Computed values

## wurtzite zinc(II) oxide [P6_3mc], substitutional Ag impurity at the Zn site neighboring a substitutional Si impurity at the Zn site, charge +2, spin 1/2, about C1 symmetry, nucleus: Zn with 4 O at 1.96 to 1.98 Å, 3.1 Å from the atom with the most spin
DD-PBE0 on HSE06 geometries results
remark: the isotropic part lacks core polarization
⁶⁷Zn Fermi contact parameter a: -6.77 MHz
axial component (A∥ − A_iso)/2 of the ⁶⁷Zn hyperfine tensor: -1.26 MHz

## IGZO [P2/m], substitutional Re impurity at the Ga site, Ga and Zn ordered in rows, charge +1, spin 3/2, about C1 symmetry, nucleus: Zn with 4 O at 1.95 to 1.98 Å, 3.52 Å from the atom with the most spin
r²SCAN on HSE06 geometries results
remark: the isotropic part lacks core polarization
⁶⁷Zn Fermi contact parameter a: 12.1 MHz
axial component (A∥ − A_iso)/2 of the ⁶⁷Zn hyperfine tensor: 0.55 MHz